rev-vdW-DF2//r2SCAN+rVV10 gives a neutral O atom on C's site in H-saturated 3C-SiC(001) (2×1) surface (lateral cell area of 1.52 nm²) (remark: r2SCAN+rVV10 missed its lab check; includes a rearrangement of the surface) a segregation energy from the eighth atomic layer to the second atomic layer (negative if favourable) of -0.59 eV, a segregation energy from the eighth atomic layer to the fourth atomic layer (between the dimer rows) (negative if favourable) of 0.14 eV, a segregation energy from the eighth atomic layer to the fourth atomic layer (under a dimer row) (negative if favourable) of 0.30 eV and a segregation energy from the eighth atomic layer to the sixth atomic layer (negative if favourable) of 0.02 eV.